Computed values

Task: estimate the LDA result for a substitutional Cu atom (Cu_Ni) in Ni (nickel) (1 in 27).
Answer: unit-cell parameter a 3.428 Å, average distance from the impurity site to the 12 nearest atoms 2.432 Å and volumetric strain based on volume per atom 0.278 %